Relaxed structures from a DFT study of In on Ga's site next to interstitial F in GaN (P63mc)

They can include metastable forms, forms that only their symmetry keeps from distorting, and reference structures, such as a clean host or a free molecule. Many lattices were held, and may come from another functional. Learned potentials proposed many of the starting structures, and made any amorphous part.

A supercell with the defect (1 F, 35 Ga, 1 In and 36 N atoms, charge -1), relaxed in r2SCAN:
73
Lattice="-7.9599 2.7574 5.1846 7.9599 -2.7574 5.1846 4.7759 8.2721 5.1846" pbc="T T T"
N -0.022 1.825 1.961
Ga -1.604 0.919 2.596
Ga 1.543 0.889 2.633
N 6.369 -1.83 4.544
N -1.591 0.912 4.546
N 4.772 0.924 4.541
N -3.2 3.605 4.484
N 0.012 3.657 4.532
N 3.181 3.681 4.547
N 1.574 0.903 4.576
Ga 4.778 -0.91 5.176
Ga -3.191 1.821 5.17
Ga -0.006 1.833 5.202
Ga 3.174 1.837 5.168
Ga 6.364 1.819 5.203
Ga -1.608 4.571 5.167
Ga 1.581 4.596 5.174
Ga 4.76 4.61 5.202
Ga 3.19 7.365 5.196
F -3.155 5.531 6.004
N 4.784 -0.916 7.116
N -3.205 1.83 7.124
N 0.032 1.787 7.149
N 3.188 1.839 7.117
N 6.364 1.83 7.147
N -1.499 4.368 7.145
N 1.596 4.597 7.119
N 4.774 4.596 7.147
N 7.978 4.605 7.138
N 6.362 7.338 7.143
N 0.121 7.412 7.073
N 3.204 7.355 7.142
N -4.876 4.551 7.21
In -1.627 6.413 7.728
Ga 1.625 0.906 7.786
Ga 4.772 0.912 7.758
Ga 7.95 0.91 7.775
Ga -1.604 0.953 7.775
Ga 0.068 3.607 7.811
Ga -3.204 3.663 7.762
Ga 3.18 3.677 7.756
Ga 6.385 3.681 7.759
Ga 9.563 3.682 7.767
Ga -4.811 6.444 7.768
Ga 1.622 6.43 7.769
Ga 4.781 6.426 7.782
Ga 7.956 6.436 7.774
Ga 0.022 9.202 7.77
N 1.597 0.915 9.736
N 3.114 3.703 9.668
N 6.44 3.714 9.681
N 9.589 3.675 9.713
N 1.588 6.443 9.723
N 4.776 6.448 9.724
N 7.967 6.461 9.717
N -0.009 9.177 9.721
N -0.001 3.661 9.758
N -3.178 9.216 9.76
N -1.597 6.432 9.858
Ga 8.003 4.616 10.319
Ga 0.01 1.825 10.383
Ga 3.201 1.852 10.39
Ga 1.578 4.603 10.364
Ga 4.749 4.589 10.354
Ga 6.364 7.34 10.385
Ga 0.008 7.357 10.385
Ga 3.187 7.352 10.372
Ga -1.58 10.116 10.381
N 1.557 4.604 12.315
N 4.624 4.791 12.333
N 6.385 7.35 12.333
N 3.159 7.409 12.319
Ga 4.748 6.531 12.998

A supercell with the defect (1 F, 35 Ga, 1 In and 36 N atoms, charge -1), relaxed in HSE06:
73
Lattice="-7.9599 2.7574 5.1846 7.9599 -2.7574 5.1846 4.7759 8.2721 5.1846" pbc="T T T"
N -0.021 1.825 1.961
Ga -1.603 0.919 2.595
Ga 1.545 0.891 2.63
N 6.369 -1.83 4.545
N -1.591 0.912 4.546
N 4.772 0.924 4.543
N -3.2 3.604 4.484
N 0.012 3.658 4.533
N 3.181 3.681 4.548
N 1.574 0.904 4.575
Ga 4.778 -0.91 5.176
Ga -3.19 1.822 5.169
Ga -0.005 1.833 5.2
Ga 3.174 1.837 5.167
Ga 6.364 1.82 5.203
Ga -1.608 4.571 5.167
Ga 1.582 4.596 5.174
Ga 4.761 4.61 5.202
Ga 3.19 7.365 5.194
F -3.157 5.53 6.002
N 4.784 -0.917 7.117
N -3.204 1.828 7.125
N 0.031 1.789 7.149
N 3.187 1.839 7.118
N 6.364 1.83 7.147
N -1.502 4.375 7.147
N 1.596 4.598 7.121
N 4.774 4.597 7.147
N 7.977 4.605 7.139
N 6.362 7.338 7.143
N 0.118 7.412 7.075
N 3.204 7.355 7.142
N -4.874 4.551 7.21
In -1.625 6.414 7.731
Ga -1.603 0.95 7.774
Ga 1.623 0.906 7.784
Ga 4.773 0.911 7.759
Ga 7.95 0.91 7.775
Ga 0.064 3.609 7.809
Ga -3.202 3.661 7.762
Ga 3.179 3.677 7.757
Ga 6.385 3.681 7.76
Ga 9.563 3.681 7.767
Ga -4.811 6.444 7.768
Ga 1.62 6.432 7.769
Ga 4.781 6.426 7.782
Ga 7.957 6.436 7.773
Ga 0.021 9.203 7.769
N 1.596 0.915 9.736
N 3.114 3.704 9.669
N 6.44 3.714 9.682
N 9.588 3.675 9.714
N 1.587 6.444 9.724
N 4.775 6.448 9.724
N 7.967 6.461 9.717
N -0.009 9.178 9.722
N -0.001 3.662 9.758
N -3.178 9.215 9.759
N -1.596 6.432 9.858
Ga 8.002 4.615 10.319
Ga 0.009 1.826 10.382
Ga 3.201 1.852 10.387
Ga 1.578 4.603 10.363
Ga 4.75 4.589 10.354
Ga 6.364 7.341 10.383
Ga 0.007 7.357 10.386
Ga 3.187 7.352 10.371
Ga -1.582 10.116 10.38
N 1.558 4.604 12.316
N 4.629 4.786 12.336
N 3.16 7.406 12.32
N 6.384 7.351 12.333
Ga 4.749 6.526 12.996

A supercell with the defect (1 F, 35 Ga, 1 In and 36 N atoms, charge -1), relaxed in PBEsol:
73
Lattice="-7.9599 2.7574 5.1846 7.9599 -2.7574 5.1846 4.7759 8.2721 5.1846" pbc="T T T"
N -0.022 1.824 1.96
Ga -1.605 0.919 2.596
Ga 1.542 0.889 2.634
N 6.368 -1.83 4.543
N -1.592 0.913 4.546
N 4.772 0.924 4.541
N -3.2 3.607 4.485
N 0.015 3.656 4.53
N 3.182 3.681 4.546
N 1.574 0.903 4.577
Ga 4.777 -0.91 5.176
Ga -3.191 1.823 5.17
Ga -0.005 1.833 5.201
Ga 3.174 1.837 5.168
Ga 6.364 1.818 5.203
Ga -1.605 4.569 5.166
Ga 1.583 4.595 5.174
Ga 4.76 4.61 5.202
Ga 3.189 7.365 5.196
F -3.157 5.53 6.016
N 4.783 -0.916 7.115
N -3.205 1.83 7.123
N 0.032 1.788 7.148
N 3.188 1.839 7.117
N 6.364 1.83 7.147
N -1.498 4.368 7.144
N 1.597 4.597 7.119
N 4.774 4.597 7.147
N 7.978 4.605 7.138
N 6.362 7.337 7.143
N 0.122 7.413 7.072
N 3.204 7.355 7.142
N -4.879 4.55 7.209
In -1.625 6.414 7.731
Ga 1.624 0.906 7.784
Ga 4.772 0.912 7.759
Ga 7.951 0.909 7.774
Ga -1.604 0.953 7.775
Ga 0.069 3.607 7.812
Ga -3.204 3.664 7.761
Ga 3.18 3.677 7.757
Ga 6.386 3.681 7.759
Ga 9.564 3.681 7.767
Ga -4.809 6.443 7.767
Ga 1.622 6.43 7.77
Ga 4.781 6.427 7.782
Ga 7.957 6.436 7.774
Ga 0.021 9.203 7.77
N 1.594 0.914 9.734
N 3.116 3.703 9.669
N 6.438 3.713 9.681
N 9.589 3.674 9.713
N 1.588 6.444 9.724
N 4.776 6.45 9.722
N 7.966 6.46 9.716
N -0.01 9.178 9.721
N 0 3.661 9.758
N -3.178 9.215 9.76
N -1.596 6.432 9.861
Ga 8.002 4.614 10.318
Ga 0.008 1.825 10.383
Ga 3.197 1.85 10.388
Ga 1.579 4.603 10.364
Ga 4.75 4.592 10.353
Ga 6.364 7.34 10.385
Ga 0.009 7.358 10.386
Ga 3.187 7.353 10.372
Ga -1.582 10.116 10.382
N 1.558 4.604 12.315
N 4.625 4.792 12.332
N 6.385 7.35 12.333
N 3.159 7.408 12.319
Ga 4.749 6.531 12.999

A supercell with the defect (1 F, 35 Ga, 1 In and 36 N atoms, charge -1), relaxed in RPBE:
73
Lattice="-7.9599 2.7574 5.1846 7.9599 -2.7574 5.1846 4.7759 8.2721 5.1846" pbc="T T T"
N -0.025 1.823 1.96
Ga -1.608 0.919 2.597
Ga 1.535 0.884 2.637
N 6.366 -1.829 4.543
N -1.593 0.914 4.546
N 4.772 0.925 4.538
N -3.201 3.609 4.484
N 0.018 3.654 4.528
N 3.183 3.681 4.544
N 1.573 0.902 4.58
Ga 4.776 -0.909 5.175
Ga -3.192 1.824 5.171
Ga -0.006 1.833 5.203
Ga 3.174 1.837 5.164
Ga 6.364 1.818 5.2
Ga -1.597 4.566 5.163
Ga 1.584 4.595 5.173
Ga 4.76 4.611 5.199
Ga 3.188 7.366 5.197
F -3.158 5.529 6.034
N 4.782 -0.915 7.115
N -3.208 1.832 7.123
N 0.034 1.785 7.149
N 3.189 1.84 7.115
N 6.365 1.83 7.146
N -1.489 4.362 7.145
N 1.6 4.597 7.118
N 4.776 4.596 7.146
N 7.979 4.605 7.138
N 6.361 7.336 7.143
N 0.124 7.412 7.071
N 3.203 7.356 7.143
N -4.889 4.546 7.212
In -1.625 6.415 7.729
Ga 1.627 0.905 7.783
Ga 4.773 0.913 7.758
Ga 7.951 0.908 7.771
Ga -1.606 0.958 7.775
Ga 0.077 3.604 7.816
Ga -3.205 3.668 7.758
Ga 3.183 3.676 7.755
Ga 6.386 3.68 7.757
Ga 9.565 3.681 7.767
Ga -4.808 6.442 7.765
Ga 1.622 6.428 7.77
Ga 4.78 6.426 7.78
Ga 7.956 6.436 7.774
Ga 0.022 9.201 7.771
N 1.592 0.912 9.732
N 3.117 3.702 9.668
N 6.437 3.711 9.682
N 9.59 3.673 9.712
N 1.589 6.443 9.723
N 4.775 6.453 9.72
N 7.965 6.46 9.716
N -0.01 9.177 9.721
N 0.001 3.661 9.761
N -3.179 9.217 9.763
N -1.595 6.432 9.86
Ga 8.002 4.613 10.317
Ga 0.007 1.823 10.384
Ga 3.189 1.846 10.387
Ga 1.581 4.603 10.366
Ga 4.751 4.599 10.35
Ga 6.365 7.339 10.386
Ga 0.009 7.357 10.385
Ga 3.186 7.354 10.373
Ga -1.581 10.115 10.383
N 1.558 4.604 12.315
N 4.624 4.803 12.333
N 6.387 7.349 12.333
N 3.158 7.414 12.319
Ga 4.748 6.54 13.003
